{"formula": "rhombohedral OsNiF6", "sg": "No. 148", "xc": "AM05", "remark": "doubtful: it includes the strain energy of another functional's geometry", "formation energy [eV per atom]": -1.62}